{"formula": "Be2GeP4Sn", "sg": "I-4, tetragonal", "case": "Al dopant on a Be site, multiplicity 2, Wyckoff letter c, fractional position 0, 0.5, 0.25", "xc": "r2SCAN with HSE06 band edges", "remark": "further charges may be stable", "(+/0) charge transition level above the VBM [eV]": 1.59, "(+/0) charge transition level below the CBM [eV]": 0.04}